tetragonal aluminum orthoarsenate (I-4) / DFT (r2SCAN) / ΔHf: -2.14 eV atom⁻¹; vs observed: AlAsO4 (P3121): formation enthalpy = -1431.1 kJ/mol (298.15 K)
TlPb3Se4 (Cmmm) / r2SCAN+rVV10 / bulk modulus B: 51 GPa
orthorhombic dysprosium orthogallate (Pnma) / DFT (r2SCAN) / atomic volume: 11.0 Å³ per atom
hexagonal LiTaO₂ (P6₃/mmc) / QSGW with the vertex / Eg (QSGW with vertex corrections): 2.97 eV / minimum direct band gap from QSGW with vertex corrections: 2.97 eV
rhombohedral LiBiS₂ (R-3m) / r2SCAN+rVV10 / total (electronic + ionic) dielectric constant ε0 for screening of a point charge: 91.5
orthorhombic Cu₂GeTeS₂ (Imm2) / r2SCANh / atomic volume: 20.9 Å³ per atom
Chevrel-phase AgMo₆Se₈, (10-11) facet / DFT (r2SCAN) / workfunction: 5.16 eV
orthorhombic Sr₂ZrO₄ (Pbam) / DFT (r2SCAN) / crystallographic density Dx: 5.23 g/cm^3 / decomposition energy ΔEd (compound minus competing phases): 29 meV per atom / cohesive energy Ec: 6.32 eV atom⁻¹
triclinic Sc₇Mo₁₂TcO₄₈ (P1) / DFT (r2SCAN) (remark: the magnetic order is undecided) / largest local moment: 1.14 μ_B / magnetization: 0.02 T / FM stabilisation energy against the most favourable competing order: 0.0 meV per magnetic atom
Sr2Rh2Si (C2/c) / DFT (r2SCAN) / bulk modulus B: 60 GPa
trigonal LiMgPt₂Al₂ (P-3m1), (20-21) facet / DFT (r2SCAN) / surface energy γ: 1.34 J m-2
monoclinic Cu₂MoO₅ (C2/m) / DFT (r2SCAN) / net spin moment: 0.00 Bohr magnetons per atom
stannite-type Cu₂CdSiTe₄ / hybrid DFT (HSE06) / hole Fermi surface complexity factor (HSE06): 1.8 / mh* in the lightest direction (HSE06): 0.38 m_e / HSE06 hole effective mass along the heaviest direction: 0.42 m_e / min[E_VB1(k) − E_VB2(k)] for the top two valence bands near the VBM (HSE06): 0.01 eV / assured hole complexity factor calculated with the HSE06 hybrid functional: 1.8 / assured HSE06 hole DOS effective mass: 0.60 m_e
monoclinic aluminum orthotantalate (C2/m) / r2SCAN+rVV10 / bulk modulus B: 205 GPa
monoclinic phosphorus(III) oxide (P2₁/m), (110) facet / r2SCAN+rVV10 / surface energy γ: 0.14 J m-2
rhombohedral La₃Mn₂Sb₃O₁₄ (R-3m) / r2SCAN+U / bulk modulus B: 163 GPa
tetragonal RbCdBi (P4/nmm) / r2SCAN+rVV10 / ΔHf: -0.42 eV atom⁻¹
Ni3B (Pnma), (111) surface, no spin / DFT (r2SCAN) / workfunction: 4.73 eV
triclinic CuW₇(P₂O₇)₈ (P-1) / r2SCAN+U / atomic volume: 13.1 Å³ per atom
BaSiF6 (F-43m) / an estimate of Ce³⁺'s light (r2SCAN+U ΔSCF and a learned potential's force constants) / predicted Stokes shift ΔS of the Ce³⁺ activator: 0.24 eV / estimated PL linewidth of each Ce(III) doublet component at T = 300 K: 190 meV
ZrTi3 (P63/mmc), (10-11) surface / DFT (PBEsol) / surface energy γ: 2.07 J m-2
γ-dicalcium germanate, atoms: as cut / G₀W₀@r2SCAN / bandgap calculated with G0W0: 6.54 eV
monoclinic Nb₅Te₈ (C2/m) / r2SCAN+rVV10 / ΔHf: -0.52 eV atom⁻¹
MnP-type NiSi (Pnma), interstitial B / DFT (LDA) / B–host binding energy for a single guest atom: -2.08 eV / volume occupied by a single inserted B atom: 6.0 Å³ / change in total magnetization of the cell upon insertion of one B atom: 0.00 μ_B